DFT results

* first transition state in the aqueous cleavage of the Ga-O bond of Ga(OH)2(H2O)-OSi(OH)3 (a cluster model of a silicate of Ga) by HF, 3 further explicit waters, etchant at 1 mol/L, a path on which the metal first binds the new group; at this point: Ga-F forms: B3LYP-D4/C-PCM Ga-O distance (bond to the leaving group) 1.820 Å, magnitude of the imaginary frequency 96 cm-1, Ga-F distance (forming bond) 2.750 Å, angle between the forming bond and the bond to the leaving group 86 degrees